DFT results

In the lab, DyTlSe2 (R-3m) shows a = 4.19 Å (α-NaFeO2 type) and a density of 7.44 g/cm³ (α-NaFeO2 type, X-ray). Calculations on DyTlSe₂ (space group #166) with GGA-PBEsol yield a unit-cell parameter a of 4.113 Å, a cell parameter along the c axis of 22.66 Å, a crystallographic density Dx of 7.875 g cm⁻³, a mean nearest-neighbour distance of 2.947 Å and a smallest interatomic separation of 2.849 Å.

Calculations on a slab cut parallel to the (001) plane of ZrGe₃ (about 10 Å thick) with GGA-PBEsol yield a unit-cell parameter a of 3.844 Å, a lattice constant b of 19.49 Å, a mean nearest-neighbour distance of 2.572 Å and an out-of-plane distance between the outermost atoms of 7.811 Å.